Computed values

PBEsol (partly with r2SCAN force constants) + T-matrix and Boltzmann transport predicts that vanadium incorporated on the aluminum sublattice in α-Al2O3 (neutral charge state, spin moment 2 μB, defect density 1×10²⁰ cm⁻³) (remark: the same calculation in r2SCAN missed its lab check; leaves out scattering by the defect's spin or reorientation; sensitive to a small gap between the defect's levels) has an average inverse relaxation time for phonon-defect scattering at 2 THz (force-constant change ΔK only) of 0.14 ns⁻¹, an average inverse relaxation time for phonon-defect scattering at 3 THz (force-constant change ΔK only) of 0.71 ns⁻¹, an average inverse relaxation time for phonon-defect scattering at 4 THz (force-constant change ΔK only) of 2.4 ns⁻¹, an average inverse relaxation time for phonon-defect scattering at 6 THz (force-constant change ΔK only) of 16 ns⁻¹, an average inverse relaxation time for phonon-defect scattering at 8 THz (force-constant change ΔK only) of 27 ns⁻¹ and an average inverse relaxation time for phonon-defect scattering at 12 THz (force-constant change ΔK only) of 54 ns⁻¹.